DFT results

ZrB2 (P6/mmm), interstitial Zn diffusion
functional: r2SCAN
remark: not checked against measurements; may not be converged with the cell's size
dissolution energy of Zn at the rate-limiting saddle point (reference: bulk zinc): 10.94 eV

IrO2 (P4_2/mnm), interstitial In diffusion
functional: r2SCAN
remark: not checked against measurements; a structure wasn't relaxed in its final electronic state
dissolution energy of In at the rate-limiting saddle point (reference: bulk indium): 4.14 eV

Nb (Im-3m), Ag migration by the interstitial mechanism
functional: RPBE on r2SCAN geometries
remark: not checked against measurements
dissolution energy of Ag at the rate-limiting saddle point (reference: bulk silver): 4.38 eV

W (Pm-3n), interstitial Cr diffusion
functional: RPBE on r2SCAN geometries
remark: not checked against measurements
dissolution energy of Cr at the rate-limiting saddle point (reference: bulk chromium): 6.29 eV

TaN (P-62m), interstitial Au diffusion
functional: PBEsol on r2SCAN geometries
remark: not checked against measurements; may not be converged with the cell's size
dissolution energy of Au at the rate-limiting saddle point (reference: bulk gold): 12.54 eV

Ti (P63/mmc), Fe migration by the interstitial mechanism
functional: r2SCAN
remark: not checked against measurements
dissolution energy of Fe at the rate-limiting saddle point (reference: bulk iron): 1.79 eV

Hf (P6_3/mmc), interstitial Ni diffusion
functional: optB86b-vdW on r2SCAN geometries
remark: not checked against measurements; a lower path may be missing
dissolution energy of Ni at the rate-limiting saddle point (reference: bulk nickel): 1.57 eV

TiB2 (P6/mmm), interstitial Ir diffusion
functional: r2SCAN
remark: not checked against measurements; may not be converged with the cell's size
dissolution energy of Ir at the rate-limiting saddle point (reference: bulk iridium): 11.82 eV